First-principles data

DFT (LDA) predicts that NiPdAu2Sn8 (space group I4/mmm) (remark: doubtful: it includes the strain energy of another functional's geometry) has an alloy formation enthalpy from the P4/mmm parent compounds PdAuSn4 and NiAuSn4 of -1.166 meV/atom.